Calculated properties

According to DFT-LDA, A15 Nb3Bi has a DOS near E_F (about ±0.4 eV) of 0.722 states/eV per atom.

According to r2SCAN meta-GGA, a Re-on-Mo substitution in VMoC (P3m1) (11.1% Re) has a lattice parameter a of 2.967 Å, a cell parameter along the c axis of 4.550 Å, an average of the 3 shortest interatomic distances from the doping site of 2.096 Å and a relative change in mean atomic volume of -0.468 %.

According to HSE06 hybrid DFT, ordered MgAl1.5Ga0.5GeN4 (Cm) has a strong-absorption edge at α = 10 × 10⁴ cm⁻¹ of 4.904 eV, a R(589 nm) of 13.76 %, an index of refraction at 589 nm of 2.179, an extinction coefficient κ (λ = 589 nm) of 0.002, an index of refraction at 193 nm of 2.605 and an extinction coefficient κ (λ = 193 nm) of 0.407.

According to SevenNet-0 (machine-learned potential), ordered Ba0.5Ca1.5Pt3Cu (R3m) has a mean atomic volume of 19.3 Å3/atom.

According to r2SCAN meta-GGA, Nb23ReAl8 (I-4m2) has a lattice parameter a of 10.29 Å and a cell parameter along the c axis of 10.42 Å.

At the DFT (PBEsol) level, a neutral Sr vacancy defect in Sr2LaTaO6 (P21/c) (40-atom cell, from the pure elements) (remark: doubtful: two programs disagree under PBEsol) shows a formation enthalpy of 7.97 eV.

At the optB86b-vdW level, a Br-on-C substitution in Ti2GaC MAX phase (1 in 8) shows a DOS near E_F (about ±0.4 eV) of 0.464 states/eV per atom.

According to r2SCAN meta-GGA, WPt3Ni(110) (C2/c) (8.4 Å film) has a work function Φ of 5.06 eV.

According to optB88-vdW, ordered Ti2PdSi1.5Ge0.5 (Amm2) has a DOS near E_F (about ±0.4 eV) of 0.633 states/eV per atom.

At the r2SCAN meta-GGA level, Ta10Ge7(10-11) (P-31m) (8.4 Å film) shows an average nearest-neighbor distance of 2.611 Å, a slab thickness d between the centres of the outermost atoms of 7.397 Å and a shortest interatomic distance of 2.529 Å.

At the r2SCAN meta-GGA level, TaNi2Cu (Pmmn) shows a mean atomic volume of 12.4 Å3/atom.

At the DFT-LDA level, Hf2ZrS4Se2 (C2) shows an orientationally averaged effective hole mass (harmonic average) of 0.313 m₀.

At the SevenNet-l3i5+D3(BJ) (machine-learned potential) level, SrCa4MgO6 (C2/m) shows a compression modulus of 105 GPa.

According to HSE06 hybrid DFT, UHg2 (P6/mmm) has a DOS near E_F (about ±0.2 eV) of 0.330 states/eV per atom, a spin polarisation near the Fermi level of 4.94 % and a largest local spin magnetic moment μ_spin of 2.723 μ_B.

At the rev-vdW-DF2 level, a two-dimensional crystal of CDW phase of 1T-TiSe2 (2 layers) shows a work function Φ of 5.57 eV.

According to HSE06 hybrid DFT, a neutral O vacancy defect (site 1 of 2) in Ca2VO3 (Immm) (36-atom cell, from the pure elements) (remark: doubtful: it includes the strain energy of another functional's geometry) has a formation enthalpy of 6.25 eV.